Calculated properties

TASK on r2SCAN+rVV10 geometries predicts that a shorted capacitor of polar (Pca21) Hf0.5Zr0.5O2 (001) between Ta-ended TaN(111) electrodes (8 cation planes thick, ordered alloy, rock-salt TaN strained to fit the film, abrupt single-domain model, polarization counted from cubic fluorite, with 1/2 O removed and 1/2 N added for each outermost cation at its top interface, polarized toward the top interface) (remark: not checked against measurements; an electrode reconstructed; a band edge is near the Fermi level in r2SCAN+rVV10, so carriers may spill into the film; electrons in the film probably pin an interface's barrier; an electrode reconstructed in the reference capacitor) has a Δ(E_CBM − EF) at the top interface relative to the stoichiometric termination of -2.04 eV.